According to DFT-PBE, Ti3Sn2B4 in P-6m2 has an energy of formation of -0.74 eV/atom.

At the DFT-PBE level, tin monosulfide in P4/nmm shows an energy of formation of -0.33 eV/atom. As measured, SnS (Pnma) has a formation enthalpy of -100 kJ/mol (298 K).

According to DFT-r2SCAN, InCd3RbO5 in P2/m has an energy of formation of -1.43 eV/atom.

According to r2SCAN+U, UCoSr2O6 in P21/c has an energy of formation of -3.03 eV/atom.

At the r2SCAN+rVV10 level, CNBr in Pmmn shows an energy of formation of 0.52 eV/atom. Experimentally, CNBr (Pmmn) has a formation enthalpy of 32.5 kcal/mol (298 K, alkaline hydrolysis calorimetry).

At the DFT-r2SCAN level, O3-ScNaO2 shows an energy of formation of -3.11 eV/atom.

According to r2SCAN+D4, yttrium monobromide in P21/m has an energy of formation of -1.43 eV/atom.

According to DFT-r2SCAN, Be16Ni7Hf6 in Fm-3m has an energy of formation of -0.39 eV/atom.